DFT results

tetragonal C$_{7}$Cs$_{3}$Cu$_{2}$N$_{7}$S$_{7}$Sr (I$\bar{4}$2m)
functional: HSE
theoretical minimum direct band gap: 4.42 eV
theoretical electronic band gap E$_{g}$ with SOC included: 4.40 eV